Calculated properties

| crystal | space group | system | method | εs | measured |
|---|---|---|---|---|---|
| CaSnO2 | R3m | - | DFT (PBE) | 16.3 | - |
| Ge2N2O | Cmc21 | - | DFT (PBEsol) | 7.6 | - |
| Ba2AlTaO6 (barium aluminum tantalum oxide) | P4/mmm, no. 123 | - | DFT (PBE) | 49.2 | - |
| rock-salt CaS | - | uniaxial strain ∥ [001]: +2% | DFT (PBE) | 12.7 | unstrained CaS (Fm-3m): static permittivity 9.3 |